DFT results

| compound | symmetry | system | method | bulk modulus B [GPa] | lab value |
|---|---|---|---|---|---|
| TiAlC2 | No. 123 | - | HSE06 | 235 | - |
| Ti3AuRh2 | No. 123 | - | PET-OMat-S (machine-learned potential) | 159 | - |
| Zr6AgP2 | No. 189 | - | PET-OMat-S (machine-learned potential) | 123 | - |
| Ta2MoWC2 | P3m1 | - | PBEsol | 287 | - |
| Ta2S5 | C2/c | - | PBEsol | 46 | - |
| TaNi3Al2 | No. 123 | - | PBEsol | 192 | - |
| BaBiSe3 | Imma | - | PBEsol | 45 | - |
| YAgCuSi2 | No. 119 | - | PET-OMAD-S (machine-learned potential) | 110 | - |
| Sb4Te4SeS | P2/m | - | rVV10 | 35 | - |
| YSc2Rh3Ni6 | No. 12 | - | PBEsol | 168 | - |
| MoPd3 | P63/mmc | - | PBEsol | 239 | - |
| InScO3 | No. 161 | - | PET-OMAD-S (machine-learned potential) | 167 | - |
| TiRu3 | No. 194 | - | PBEsol | 274 | - |
| AlInSe2 | No. 8 | - | PET-OMAD-S (machine-learned potential) | 50 | - |
| CsInTe2 | No. 119 | - | PET-OMat-S (machine-learned potential) | 19 | - |
| RuPt2Zn | No. 123 | - | PET-MAD-S 1.6 (machine-learned potential) | 212 | - |
| CoAgTe4 | No. 10 | - | HSE06 | 35 | - |
| AuInTe4 | No. 12 | - | HSE06 | 26 | - |
| HgZnSn2Sb4 | No. 82 | - | PBEsol | 46 | - |
| Mg6Ir2Rh | P-3m1 | - | PET-OMAD-S (machine-learned potential) | 90 | - |
| CuAgBi | No. 186 | - | PBEsol | 72 | - |
| YAgTe2 | P2/m | - | MACE-MPA-0 (machine-learned potential) | 29 | - |
| HfZrSi | No. 194 | - | PBEsol | 138 | - |
| ScNbP2 | No. 160 | - | MACE-MPA-0 (machine-learned potential) | 104 | - |
| BaCaBiBr | No. 166 | - | rev-vdW-DF2 | 27 | - |
| α-quartz SiO2 | P3221 | at 3 GPa | PET-OMAD-S (machine-learned potential) | 47 | SiO2 (trigonal, P3121) at ambient pressure: bulk modulus = 38 GPa (polycrystal, 293 K) |
| Ga3AlSbAs3 | No. 156 | - | HSE06 | 67 | - |
| MgRh2O6 | No. 162 | - | HSE06 | 138 | - |
| NaRhF6 | No. 148 | - | CHGNet 0.3.0 (machine-learned potential) | 19 | - |
| Sr2Cu | No. 225 | - | rev-vdW-DF2 | 19 | - |
| CaY2GeO6 | No. 148 | - | PET-OMat-S (machine-learned potential) | 112 | - |
| LaPtSn2Si | No. 107 | - | PBEsol | 95 | - |